Calculated properties

loss of one H atom from adsorbed CH2OH to the Ru(10-11) surface, leaving CHOH* and H* / harmonic transition-state theory on optB88-vdW//rev-vdW-DF2 (remark: the same calculation in rev-vdW-DF2 missed its lab check on barriers) / log10 of the forward rate constant in s⁻¹ at 200 °C: 10.1 / log10 of the forward rate constant in s⁻¹ at 300 °C: 10.7 / log10 of the forward rate constant in s⁻¹ at 400 °C: 11.1 / log10 of the reverse rate constant in s⁻¹ at 300 °C, per site at unit coverages: 7.2
the reaction Rh(CH2CHCH2)(CO)2* + O* → Rh(CH2CHCH2)(CO)* + CO2* on Rh(211) / harmonic transition-state theory on r²SCAN+rVV10//rev-vdW-DF2 (remark: the same calculation in rev-vdW-DF2 missed its lab check on barriers; the saddle is only one stage's, and another may be higher; DFT didn't follow the whole path; the slab's lower magnetic state isn't used) / 200 °C forward rate constant per site at unit coverages, log10(k/s⁻¹): -3.7 / 300 °C forward rate constant per site at unit coverages, log10(k/s⁻¹): -0.8 / 400 °C forward rate constant per site at unit coverages, log10(k/s⁻¹): 1.2 / log10 of the reverse rate constant in s⁻¹ at 300 °C, per site at unit coverages: 0.5
bond scission in CNH2* to give NH2* and a carbon adatom on the Si-terminated PtSi(011) facet (axes ordered b < a < c) / harmonic transition-state theory on optB88-vdW//rev-vdW-DF2 (remark: the same calculation in rev-vdW-DF2 missed its lab check on barriers; the surface itself rearranges; a much lower path may exist) / log10 of the forward rate constant in s⁻¹ at 200 °C: -5.0 / log10 of the forward rate constant in s⁻¹ at 300 °C: -1.9 / log10 of the forward rate constant in s⁻¹ at 400 °C: 0.3 / log10 of the reverse rate constant in s⁻¹ at 300 °C, per site at unit coverages: -1.0
reaction Mo((CH3)3CN)(N(CH3)2)2* → Mo(N(CH3)2)2* + (CH3)3CN* on Mo(321) / harmonic transition-state theory on r²SCAN+rVV10//rev-vdW-DF2 (remark: the same calculation in rev-vdW-DF2 missed its lab check on barriers) / log10 of the forward rate constant in s⁻¹ at 200 °C: 8.9 / log10 of the forward rate constant in s⁻¹ at 300 °C: 9.5 / log10 of the forward rate constant in s⁻¹ at 400 °C: 10.0 / log10 of the reverse rate constant in s⁻¹ at 300 °C, per site at unit coverages: 1.0
HN(CH3)2* ⟶ N(CH3)2* + H* at the Al-terminated (110) facet of γ-phase TiAl / harmonic transition-state theory on rev-vdW-DF2 (remark: this method missed its lab check on barriers) / log10 of the forward rate constant in s⁻¹ at 200 °C: 4.4 / log10 of the forward rate constant in s⁻¹ at 300 °C: 5.9 / log10 of the forward rate constant in s⁻¹ at 400 °C: 7.1 / log10 of the reverse rate constant in s⁻¹ at 300 °C, per site at unit coverages: 1.8 / log10 of the reactive uptake coefficient per gas-surface collision at T = 300 °C: -1.5
the reaction Ir(CH2CCH2)(CO)3* → Ir(CO)3* + CH2CCH2* on Ir(111) / harmonic transition-state theory on r²SCAN+rVV10//rev-vdW-DF2 (remark: the same calculation in rev-vdW-DF2 missed its lab check on barriers; a lower path, on which other bonds change too, may exist) / log10 of the forward rate constant in s⁻¹ at 200 °C: 3.3 / log10 of the forward rate constant in s⁻¹ at 300 °C: 5.0 / log10 of the forward rate constant in s⁻¹ at 400 °C: 6.3 / log10 of the reverse rate constant in s⁻¹ at 300 °C, per site at unit coverages: 2.8
cleavage of hydrogen from surface-bound SiH3F, with SiH2F and H both staying adsorbed, on NbSi2(10-12) terminated by silicon / harmonic transition-state theory on rev-vdW-DF2 (remark: this method missed its lab check on barriers) / log10 of the forward rate constant in s⁻¹ at 200 °C: 13.0 / log10 of the forward rate constant in s⁻¹ at 300 °C: 13.1 / log10 of the forward rate constant in s⁻¹ at 400 °C: 13.1 / log10 of the reverse rate constant in s⁻¹ at 300 °C, per site at unit coverages: 9.9 / log10 of the reactive uptake coefficient per gas-surface collision at T = 300 °C: 0.0
loss of one F atom from adsorbed SiHF to the W(110) surface, leaving SiH* and F* / harmonic transition-state theory on r²SCAN+rVV10//rev-vdW-DF2 (remark: the same calculation in rev-vdW-DF2 missed its lab check on barriers) / log10 of the forward rate constant in s⁻¹ at 200 °C: 2.4 / log10 of the forward rate constant in s⁻¹ at 300 °C: 4.2 / log10 of the forward rate constant in s⁻¹ at 400 °C: 5.4 / log10 of the reverse rate constant in s⁻¹ at 300 °C, per site at unit coverages: 6.1